We ran r2SCAN meta-GGA on LiGd4O2N3 (P3m1) and found that its formation energy per atom is -2.26 eV per atom.
We ran r2SCAN+U on K8Mo3Ni2O16 (P1, No. 1) and found that its formation energy per atom is -1.90 eV per atom.
When MnO4V (C2/c, No. 15) is calculated with r2SCAN+U, the formation energy per atom is -2.21 eV per atom.
When CrFeSb3V (R3c, No. 161) is calculated with r2SCAN meta-GGA, the formation energy per atom is -0.06 eV per atom.
We ran r2SCAN meta-GGA on Ce3N4 (R-3m, No. 166) and found that its formation energy per atom is -1.58 eV per atom.
When Ba2ISb (R-3m, No. 166) is calculated with r2SCAN+rVV10, the formation energy per atom is -1.67 eV per atom.
We ran r2SCAN meta-GGA on Ca4O9TaU (P3c1, No. 158) and found that its formation energy per atom is -3.38 eV per atom.
When CaAl2As2 (R-3m) is calculated with r2SCAN+rVV10, the formation energy per atom is -0.82 eV per atom.
When BeF4Pb (P3221, No. 154) is calculated with DFT (PBE), the formation energy per atom is -2.83 eV per atom.
We ran r2SCAN meta-GGA on KPtAs (P213) and found that its formation energy per atom is -0.65 eV per atom.
When ordered BaHf0.5Zr0.5O3 (R-3m, No. 166) is calculated with r2SCAN meta-GGA, the formation energy per atom is -3.62 eV per atom.
When AlSeSi (R-3m, No. 166) is calculated with r2SCAN+rVV10, the formation energy per atom is -0.57 eV per atom.